- P21/c monoclinic Hf₀.₅Zr₀.₅O₂ in which Se occupies 6.25% of the anion sites, fully relaxed, single Hf₁₆Zr₁₆O₆₀Se₄ SQS: DFT-r2SCAN (remark: not checked against measurements) relative energy with respect to the ferroelectric Pca2_1 phase -85.9 meV per formula unit
- t-phase HfO₂ (space group P42/nmc) with 6.25 cation% Sc and 6.25 cation% V, fully relaxed, single Hf₂₈Sc₂V₂O₆₄ SQS: r²SCAN+rVV10 (remark: this method missed its lab check; the tetragonal cell is distorted, and is tetragonal only on average) relative energy with respect to the ferroelectric Pca2_1 phase 6.1 meV per formula unit
- Hf₀.₇₅Zr₀.₂₅O₂ in the tetragonal P42/nmc phase with 6.25% silicon substitution on the cation sublattice, fully relaxed, single Hf₂₃Zr₇Si₂O₆₄ SQS: DFT-PBEsol (remark: the same calculation in r2SCAN+rVV10 missed its lab check; the tetragonal cell is distorted, and is tetragonal only on average) relative energy with respect to the ferroelectric Pca2_1 phase -11.9 meV per formula unit
- P21/c monoclinic phase of HfO₂ with Y dopants on 3.12% of cation sites and P co-dopants on 3.12%, fully relaxed, single Hf₃₀YPO₆₄ SQS: DFT (LDA) (remark: not checked against measurements) relative energy with respect to the ferroelectric Pca2_1 phase -40.9 meV per formula unit
- monoclinic (P21/c) ZrO2 with Sc on 6.25% of the cation sites and H on 3.12% of the anion sites, stress-free, one quasi-random Zr30Sc2O62H2 cell: DFT-PBEsol (remark: not checked against measurements) relative energy with respect to the ferroelectric Pca2_1 phase -56.8 meV per formula unit
- Al-doped antipolar orthorhombic Pbca Hf₀.₂₅Zr₀.₇₅O₂ with 6.25% Al on the cation sites and 1.56% charge-compensating O vacancies on the O sites, fully relaxed, single Zr₂₃Hf₇Al₂O₆₃ SQS: DFT-r2SCAN (remark: not checked against measurements) relative energy with respect to the ferroelectric Pca2_1 phase 9.4 meV per formula unit
- tetragonal (P42/nmc) Hf0.5Zr0.5O2 with Y on 9.38% of the cation sites and V on 9.38% of the cation sites, stress-free, one quasi-random Hf13Zr13Y3V3O64 cell: DFT-r2SCAN (remark: the same calculation in r2SCAN+rVV10 missed its lab check; the polar phase is strongly distorted) relative energy with respect to the ferroelectric Pca2_1 phase -23.6 meV per formula unit
- antipolar orthorhombic (Pbca) ZrO2 with Sr on 6.25% of the cation sites and Ta on 12.5% of the cation sites, stress-free, one quasi-random Zr26Ta4Sr2O64 cell: DFT-PBEsol (remark: not checked against measurements) relative energy with respect to the ferroelectric Pca2_1 phase -8.1 meV per formula unit
- Al,H-codoped t-ZrO₂ (P42/nmc) with 6.25% Al on the cation sublattice and 3.12% H on the anion sublattice, fully relaxed, single Zr₃₀Al₂O₆₂H₂ SQS: DFT-PBEsol (remark: the same calculation in r2SCAN+rVV10 missed its lab check) relative energy with respect to the ferroelectric Pca2_1 phase 0.5 meV per formula unit
- tetragonal (P42/nmc) ZrO2 with N on 3.12% of the anion sites and H on 3.12% of the anion sites, stress-free, Zr32O60N2H2 cell: DFT (LDA) (remark: the same calculation in r2SCAN+rVV10 missed its lab check) relative energy with respect to the ferroelectric Pca2_1 phase 0.6 meV per formula unit
- nonpolar orthorhombic Pbcn polymorph of Hf₀.₅Zr₀.₅O₂ at cation fractions of 6.25% Sr and 12.5% Ta, fully relaxed, single Hf₁₃Zr₁₃Ta₄Sr₂O₆₄ SQS: HSE06 on r²SCAN+rVV10 geometries (remark: not checked against measurements) relative energy with respect to the ferroelectric Pca2_1 phase -10.4 meV per formula unit
- Pr-doped monoclinic Hf₀.₅Zr₀.₅O₂ (P21/c) with Pr on 6.25% of cation sites and charge-compensating vacancies on 1.56% of O sites, fully relaxed, single Hf₁₅Zr₁₅Pr₂O₆₃ SQS: HSE06 on r²SCAN+rVV10 geometries (remark: not checked against measurements) relative energy with respect to the ferroelectric Pca2_1 phase -43.1 meV per formula unit
- tetragonal ZrO₂ in P42/nmc with La at 3.12% and Sc at 3.12% of the cation sites and O vacancies at 1.56% of the O sites for charge neutrality, fully relaxed, single Zr₃₀LaScO₆₃ SQS: DFT-PBEsol (remark: the same calculation in r2SCAN+rVV10 missed its lab check) relative energy with respect to the ferroelectric Pca2_1 phase 4.8 meV per formula unit
- tetragonal (P42/nmc) HfO2 with Mg on 6.25% of the cation sites and Ta on 12.5% of the cation sites, stress-free, one quasi-random Hf26Ta4Mg2O64 cell: DFT (LDA) (remark: the same calculation in r2SCAN+rVV10 missed its lab check; the tetragonal cell is distorted, and is tetragonal only on average) relative energy with respect to the ferroelectric Pca2_1 phase 48.5 meV per formula unit
- P21/c monoclinic phase of Hf₀.₅Zr₀.₅O₂ with Sr dopants on 3.12% of cation sites and W co-dopants on 3.12%, fully relaxed, single Hf₁₅Zr₁₅SrWO₆₄ SQS: DFT-r2SCAN (remark: not checked against measurements) relative energy with respect to the ferroelectric Pca2_1 phase -43.9 meV per formula unit
- tetragonal P42/nmc Hf₀.₇₅Zr₀.₂₅O₂ with Sc substituting 12.5% of the cation sites and charge-compensating vacancies on 3.12% of the O sites, fully relaxed, single Hf₂₁Zr₇Sc₄O₆₂ SQS: HSE06 on r²SCAN+rVV10 geometries (remark: the same calculation in r2SCAN+rVV10 missed its lab check) relative energy with respect to the ferroelectric Pca2_1 phase 14.7 meV per formula unit
- nonpolar orthorhombic Pbcn polymorph of HfO₂ at cation fractions of 3.12% La and 3.12% V, fully relaxed, single Hf₃₀LaVO₆₄ SQS: DFT-PBEsol (remark: not checked against measurements) relative energy with respect to the ferroelectric Pca2_1 phase 42.6 meV per formula unit
- La,H-codoped t-Hf₀.₅Zr₀.₅O₂ (P42/nmc) with 6.25% La on the cation sublattice and 3.12% H on the anion sublattice, fully relaxed, single Hf₁₅Zr₁₅La₂O₆₂H₂ SQS: r²SCAN+rVV10 (remark: this method missed its lab check) relative energy with respect to the ferroelectric Pca2_1 phase 45.8 meV per formula unit
- tetragonal (P42/nmc) HfO2 with Mg on 3.12% of the cation sites and Nb on 6.25% of the cation sites, stress-free, one quasi-random Hf29Nb2MgO64 cell: r²SCAN+rVV10 (remark: this method missed its lab check) relative energy with respect to the ferroelectric Pca2_1 phase 63.7 meV per formula unit
- t-phase HfO₂ (space group P42/nmc) with 6.25 cation% Mg and 12.5 cation% Nb, fully relaxed, single Hf₂₆Nb₄Mg₂O₆₄ SQS: r²SCAN+rVV10 (remark: this method missed its lab check; the tetragonal cell is distorted, and is tetragonal only on average) relative energy with respect to the ferroelectric Pca2_1 phase 53.5 meV per formula unit
- P21/c HfO₂ with N and H substituting for 1.56% and 1.56% of the anions respectively, Hf₃₂O₆₂NH periodic cell, no epitaxial constraint, relaxed lattice: r²SCAN+rVV10 (remark: not checked against measurements) relative energy with respect to the ferroelectric Pca2_1 phase -51.9 meV per formula unit
- t-phase Hf₀.₅Zr₀.₅O₂ (space group P42/nmc) with 12.5 cation% Y and 6.25 cation% W, fully relaxed, single Hf₁₃Zr₁₃Y₄W₂O₆₄ SQS: DFT (LDA) (remark: the same calculation in r2SCAN+rVV10 missed its lab check; the tetragonal cell is distorted, and is tetragonal only on average) relative energy with respect to the ferroelectric Pca2_1 phase -16.8 meV per formula unit
- antipolar Pbca phase of ZrO₂ with 3.12% cation-site La and 1.56% anion-site H substitution, fully relaxed, single Zr₃₁LaO₆₃H SQS: DFT-r2SCAN (remark: not checked against measurements) relative energy with respect to the ferroelectric Pca2_1 phase -7.0 meV per formula unit
- Na-doped monoclinic HfO₂ (P21/c) with Na on 6.25% of cation sites and charge-compensating vacancies on 4.69% of O sites, fully relaxed, single Hf₃₀Na₂O₆₁ SQS: DFT (LDA) (remark: not checked against measurements) relative energy with respect to the ferroelectric Pca2_1 phase -36.4 meV per formula unit